DFT results

Crystal & Symmetry & Functional & Remark & Theoretical minimum vertical gap between the valence and conduction bands [eV] \\
\hline
CCl$_2$Dy$_2$ & P$\bar{3}$m1 & HSE06 & 4f levels left out & 1.56 \\
sodium hexafluorozirconate (Na$_2$ZrF$_6$) & P$\bar{3}$1m & HSE06 & - & 9.36 \\